Computed values

compound & symmetry & case & method & remark & result \\
\hline
tetragonal TaAl3 (tantalum trialuminide) & I4/mmm, no. 139 & D022 structure, in tension along [100], other stresses relaxed & r2SCAN & past the first instability in r2SCAN & ΔV/V0 at 13.8% tensile strain 7.7 %; ΔV/V0 at 14.6% tensile strain 8.1 %; ΔV/V0 at 15% tensile strain 8.1 %; ΔV/V0 at 15.6% tensile strain 8.2 %; ΔV/V0 at 16.2% tensile strain 7.6 %; ΔV/V0 at 17.5% tensile strain 1.5 % \\
aluminum vacancy (V_Al) in the vicinity of the Al2O3/Al0.25Ga0.75N(0001) interface & - & 6.0 Å into the Al0.25Ga0.75N from interface 1, the Ga face, (0001), of Al0.25Ga0.75N against Al2O3, at a site bonded to 4 N & HSE06 & one site in one model; the defect moves or rebonds away from this site & net spin moment, q = +4 1 Bohr magnetons; shortest N···N separation across the vacancy, charge state +4 1.27 angstrom; Hirshfeld spin moment of the N atom carrying the most spin, charge state +4 0.75 Bohr magnetons \\
Al6 adsorbed on single-layer 1T-HfS2 & - & lowest form found, unreacted with the surface & HSE06+D3(BJ)//r2SCAN+rVV10 & the same calculation in r2SCAN+rVV10 missed its lab check; a larger cell may hold a lower, longer shape; the program warned about an electronic state & energy per atom to break the cluster up completely into isolated adatoms on the surface 0.15 eV; binding energy per atom relative to free atoms (positive = bound) 2.55 eV; energy to split into supported clusters of 4 and 2 atoms 0.67 eV \\
α-In2Se3-type In2S2Se monolayer ordered S-In-Se-In-S upward & - & relaxed from a polar start, fourfold metal below and sixfold above & PBEsol & not checked against measurements; another form is lower than the polar one & VBM relative to the vacuum level above -6.598 eV; conduction band minimum relative to the top vacuum level -5.850 eV \\
bare (110)-oriented surface of rutile-structured TiO2 & - & surface Ti atom (bonded to 5 O, and to N of the adsorbate; 1.0 Å below the adsorbate-free surface's top heavy atom) beside the adsorbed product of the step NH3 → NH2* + H* (NH3 dissociates at a bond to H), coverage 0.87 per nm² & r2SCAN on r2SCAN+rVV10 geometries & the product may have lower forms & ground-state Bader charge of Ti 2.29 e \\
PtAl2 & Fm-3m & fluorite-type structure, in uniaxial strain normal to (111), lateral lattice held & r2SCAN & - & initial uniaxial-strain modulus 210 GPa \\
protonolysis reaction Sn(CH3)(OH)3(g) + H2O(g) → Sn(OH)4(g) + CH4(g) & - & - & transition-state theory with Eckart tunneling on CCSD(T)//ωB97X-D3(BJ) & the same calculation in ωB97M-V missed its lab check on rates; its basis overbinds saddles with such heavy atoms, so the barrier is probably too low & log10 of the bimolecular rate constant in cm³/(molecule·s) at 100 °C (high-pressure limit) -32.3; log10 of the bimolecular rate constant in cm³/(molecule·s) at 200 °C (high-pressure limit) -28.6; log10 of the bimolecular rate constant in cm³/(molecule·s) at 300 °C (high-pressure limit) -26.1; log10 of the bimolecular rate constant in cm³/(molecule·s) at 400 °C (high-pressure limit) -24.3 \\
Si(100) 2×1 with each dimer OH-capped on one atom and H-capped on the other, the OH-capped atoms all on the same side of the row & - & etch step (*Si)2(*SiH)Si(OH) + HBr(g) → (*Si)2SiBr(OH) + *SiH2 (HBr breaking the Si-Si dimer bond), 1.18 nm² cell & r2SCAN+rVV10 & a proton is already shared or passed in the adsorbed state; the surface is metastable, as it has a lower form & zero-point energy contribution to the adsorption energy prior to reaction 0.05 eV \\
4H-SiC (P63mc) with Mg on 2.78% of the Si sites (1.3×10²¹ cm⁻³) & - & periodic array of neutral dopants, site beside 4 C (quasi-cubic), at the undoped r2SCAN lattice, site symmetry 3m, no spin-orbit coupling & HSE06 on r2SCAN geometries & not checked against measurements; another form is close in energy, and other methods may prefer it & spin magnetic moment per dopant atom 2 Bohr magnetons; local magnetization on Mg 0.06 Bohr magnetons; magnetic moment on the atoms neighboring Mg 0.76 Bohr magnetons \\
SiO2 on Si0.75Ge0.25(001) biaxially strained to the Si lattice constant & - & Si atom (bonded to 4 Si at 2.37 to 2.61 Å; 2.1 Å from the defect's centre; 6.6 Å into the Si0.75Ge0.25 from the interface) at a Ge vacancy (charge -2; 7.7 Å into the Si0.75Ge0.25 from the interface) in a stack & HSE06 & one small model of the interface; the alloy is an ordered stand-in & ground-state Si partial charge from intrinsic atomic orbitals -0.10 e \\
polar Pca2₁ ZrO2 with cation-site fractions of 6.25% Sc and 3.12% Mo & - & stress-free, one quasi-random Zr29Sc2MoO64 cell, uniform polarization reversal through the tetragonal structure & r2SCAN+rVV10 & - & mean anion displacement relative to the cations 0.568 angstrom; average dynamical charge per anion along the switching path -1.97 e \\
cubic Pt (platinum) & Fm-3m, no. 225 & [010] step on the (100) surface, unreconstructed, one layer high, from the vicinal (701) surface with terraces 13.7 Å wide & PBEsol & - & decrease in step formation energy per step period upon structural relaxation 297 meV; number of extra broken bonds per step period relative to the terraces (3.32 Å cutoff) 2; periodicity L along the step direction 3.92 angstrom; h_step 1.96 angstrom \\
bare Au(111) & - & ordered monolayer of the amine C10H6F17N (R-NH2 → RNH2*, R = 1H,1H,2H,2H-perfluorodecyl) & rev-vdW-DF2 & this kind of calculation missed its lab check; without the herringbone reconstruction & SAM packing density with the lowest energy per adsorbate (2.29 vs 2.75 vs 3.43) 2.29 molecules/nm² \\
gaseous CF2C(OH)CHC(CF3)OH & - & 10 Pa in 100 Pa of N2 & unimolecular rate theory on PBE0-D3(BJ) & the same calculation in ωB97M-V missed its lab check on main-group rates; faster routes may be missing & log10(total rate constant/s⁻¹) for single-step unimolecular thermal decomposition at 100 °C -12.8; log10(total rate constant/s⁻¹) for single-step unimolecular thermal decomposition at 200 °C -7.2; log10(total rate constant/s⁻¹) for single-step unimolecular thermal decomposition at 300 °C -3.6; log10(total rate constant/s⁻¹) for single-step unimolecular thermal decomposition at 400 °C -1.0; temperature for a total one-step unimolecular decomposition rate of 0.01 s⁻¹ 360 °C \\
one zirconium atom incorporated on the tungsten sublattice of tetragonal WSi2 at 1.2 Å below the silicon-terminated (112) face & - & - & r2SCAN+rVV10 on rescaled rev-vdW-DF2 geometries & the same calculation in rev-vdW-DF2 missed its lab check on pure metals & formation energy of substitutional Zr on the W site (referenced to the elemental solids) -0.34 eV; segregation energy ΔE_seg referenced to a like site 5.1 Å beneath the surface (negative values favour this site) -0.92 eV \\
wurtzite AlN & P63mc & Co on Al's site, charge -2, spin 1, about C1 symmetry, nucleus: N with 3 Al at 1.81 to 1.82 Å and 1 Co at 2.11 Å, 2.11 Å from the atom with the most spin & r2SCAN on HSE06 geometries & - & spin density integrated over the atom's Voronoi cell 0.012 electrons \\
gas-phase dissociation PMe2(NEt2) → PMe2 + NEt2 & - & - & CCSD(T)//ωB97X-D3(BJ) & not checked against measurements & bond dissociation energy D_0 2.97 eV \\
alpha-aluminum(III) oxide & - & Mg–F complex (Mg_Al–F_O), charge -1, spin 1/2, about C1 symmetry, nucleus: O with 4 Al at 1.82 to 2.04 Å, 2.04 Å from the atom with the most spin & r2SCAN on HSE06 geometries & this charge is never the stable one & nuclear quadrupole coupling constant of ¹⁷O 2.18 MHz; spin density integrated over the atom's Voronoi cell 0.098 electrons \\
monoclinic hafnium(IV) oxide & - & La–C complex (La_Hf–C_O), on the O site with 3 Hf neighbours at a mean 2.08 Å, net spin 1 μB at charge +2 and 2 μB at charge +1, in a metastable form at charge +1 & HSE06 + one-dimensional multiphonon theory & it has rearranged away from the named sites; one charge is never the lowest (negative U); other routes probably dominate; such values missed their lab check badly, and real capture can be far faster & direct MPE electron capture cross section at 300 K (initial charge +2) 4e-15 cm²; direct MPE electron capture cross section at 150 K (initial charge +2) 3.9e-15 cm²; direct MPE electron capture cross section at 450 K (initial charge +2) 4.8e-15 cm²; electron trapping coefficient at 300 K via direct multiphonon emission, trap charge state +2 prior to capture 3.8e-08 cm³/s; apparent activation energy for thermally activated electron capture, from σn(T) near 300 K, capture at charge +2 0.01 eV \\
bixbyite In2O3 & Ia-3 & Tc on In's site, charge +2, spin 1, on the In site with 6 O at a mean 2.19 Å, about C2 symmetry, nucleus: In with 6 O at 2.12 to 2.36 Å, 3.87 Å from the atom with the most spin, mean of 2 alike & PBEsol on HSE06 geometries & - & indium-115 quadrupole coupling constant eQV_zz/h 229 MHz; spin density integrated over the atom's Voronoi cell 0.002 electrons \\
gas-phase dissociation Te(NHMe)(NEtMe) → Te(NHMe) + NEtMe & - & - & PBE0-D3(BJ)//ωB97X-D3(BJ) & not checked against measurements & bond dissociation energy D_0 1.68 eV \\
wet-etch step in which H3PO4 and H3O⁺ in water jointly break the Si-O bond of the SiO2 cluster model Si(OSiH3)2F-OSiH3 & - & 3 further explicit waters, etchant at 1 mol/L, its parts already together, associative path & ωB97M-V/C-PCM//B3LYP-D4 & this method missed its lab check & overall free-energy barrier ΔG‡ (25 °C, largest climb from the reactants or any earlier minimum) 80.3 kJ mol⁻¹; log10(k_Eyring/s⁻¹) per bond at 25 °C with 1 mol/L pre-associated etchant -1.3 \\
a-SiO2 (4.1 OH/nm²) & - & band of the symmetric N-C stretch of CH3 bonded to N (mixed with the Si-O stretch of OH bonded to Si; Si-N stretch of N bonded to two C and Si; the lower in wavenumber of 2 such; one mode per cell) at the reacting site after the step O-H* + SiMe2(NMe2)2 → O-SiMe(NMe2)2* + CH4, 1.5 nm² cell & r2SCAN+rVV10 & not checked against measurements; one small patch, and a learned potential made the glass; the product may have lower forms & integrated IR absorption intensity per cell, polarised along the surface normal 78 km/mol \\
WCl6(g) + 3/2 Si2H6(g) → W(s) + 3 SiCl2(g) + 9/2 H2(g) & - & - & optB88-vdW//rev-vdW-DF2 & this method missed its lab check, putting depositions too far uphill & reaction energy from total electronic energies 0.73 eV; ΔG at 200 °C with each gas at 1 bar -2.81 eV; ΔG at 300 °C with each gas at 1 bar -3.48 eV; ΔG at 400 °C with each gas at 1 bar -4.15 eV \\